Computed values

When a free-standing (010) film of 6 cation layers cut from antipolar orthorhombic (Pbca) Hf0.5Zr0.5O2 (indexed on a 10.0 × 5.2 × 5.1 Å cell, Hf and Zr in alternate planes, at -1.5% biaxial strain, bare) is calculated with one-shot HSE06 on r2SCAN+rVV10 orbitals and geometries (remark: this method missed its lab check; the k-mesh can miss a band edge), the ionisation energy I from bulk Ev at the face with higher E_vac is 9.22 eV and the ionization energy (IE) from the bulk VBM to the lower of the two faces' vacuum levels is 9.02 eV.

When CH3NHCCH adsorbed on Al/Co-terminated CoAl(110) is calculated with optB88-vdW//rev-vdW-DF2 (remark: the same calculation in rev-vdW-DF2 missed its lab check), the energy of adsorption (negative = exothermic) is -3.18 eV and the E_form (ref. CH4(g), NH3(g), H2(g)) is 2.72 eV.

We ran r2SCAN+rVV10 on a 4-atom W cluster on α-cristobalite SiO2(101) with 4.9 single silanols per nm² (lowest heaped or upright form) (remark: may include a change of the surface itself) and found that its shortest W-W bond length in the cluster is 2.33 Å, its minimum distance to surface O atoms is 2.30 Å, its Σq_Bader over the cluster atoms is 0.21 e, its Hirshfeld-partitioned net spin moment on the supported cluster is 0.1 Bohr magnetons and its metal–support adhesion energy of the whole cluster, with the free cluster held in its adsorbed shape (positive if bound) is 2.34 eV.

We ran PBE0-D3(BJ) on the gas-phase reaction SiMe3(NEt2) → SiMe3(NHEt) + C2H4 and found that its absolute value of the TS imaginary frequency is 759 1/cm, its transition-state C-H bond length (bond being broken) is 1.764 Å, its transition-state N-C bond length (bond being broken) is 1.581 Å and its N···H separation in the TS structure for the nascent bond is 1.122 Å.

We ran DD-PBE0 on HSE06 geometries on Al on Ge's site in rutile GeO2 [P42/mnm] (charge 0, spin 1/2, about Cs symmetry, nucleus: Al with 6 O at 1.83 to 1.97 Å, part of the defect, 1.97 Å from the atom with the most spin) (remark: the isotropic part lacks core polarization) and found that its a_iso(²⁷Al) is -14.1 MHz and its ²⁷Al anisotropic hyperfine constant b (A∥ = a + 2b) is 0.95 MHz.

When an N atom (in H6NSi2; bonded to 2 Si, and to Zr of the surface) of reacted trisilylamine (split into SiH3 (on O) and H6NSi2 (on Zr)) on bare (-111) surface of monoclinic ZrO2 (0.75 nm⁻² coverage) is calculated with r2SCAN on r2SCAN+rVV10 geometries (remark: other products may be lower), the Q_Bader of N (ground state) is -2.15 e, the atoms-in-molecules (AIM) charge on N with the core vacancy present and its charge counted is -1.64 e and the extra electrons in the adsorbate's Bader volumes with the core hole relative to the ground state (overestimate of charge transfer) is 0.26.

When an O atom (bonded to 2 In and 1 Ga at 1.88 to 2.12 Å) in amorphous In-Ga-O with In:Ga = 3:1 (pristine, quenched model 3) is calculated with r²SCAN (remark: such values missed their lab check; a learned potential made the glass), the ¹⁷O QCC (C_Q) is -3.96 MHz and the asymmetry ηQ of the quadrupole coupling tensor is 0.79.

When Os incorporated on the Hf sublattice (Os_Hf) in monoclinic HfO2 (spin magnetic moments of 2 and 3 μB in charge states +2 and +1, respectively) is calculated with HISS (remark: a lower electronic state was found; the host also self-traps holes; such values missed their lab check), the vertical PL energy, valence band hole captured by the defect at q = +1 is 0.07 eV and the vertical photoionization energy for hole emission from charge state +2 is 3.46 eV.

When gaseous GaMe2(OCH2CF3) (name: dimethyl(2,2,2-trifluoroethoxo)gallium) is calculated with ωB97M-V without VV10//ωB97X-D3(BJ) (remark: not checked against measurements), the rotationally averaged electronic polarisability in the static limit is 12.5 Å³.

We ran B2GP-PLYP-D3(BJ)//ωB97X-D3(BJ) on the gas-phase ion-pair formation e⁻ + Pt(CO)3(NH3) → Pt(CO)2(NH3)⁻ (as loosely held pieces) + CO⁺ + e⁻ (remark: not checked against measurements) and found that its thermochemical threshold Eth(0 K) is 14.18 eV.

We ran LAK on delta-AuSn (structure optimized with r2SCAN) and found that its ballistic conductance per unit area across the (0001) plane is 0.683 ×10¹⁵ S/m², its ballistic conductance per unit area across the (10-10) plane is 0.689 ×10¹⁵ S/m², its ballistic conductance per unit area across the (11-20) plane is 0.700 ×10¹⁵ S/m² and its ballistic conductance per unit area across the (10-11) plane is 0.665 ×10¹⁵ S/m².

When PF2 adspecies on the Si termination of NiSi2(111) is calculated with RPBE//rev-vdW-DF2 (remark: the same calculation in rev-vdW-DF2 missed its lab check), the E_form (ref. HF(g), PH3(g), H2(g)) is -0.48 eV.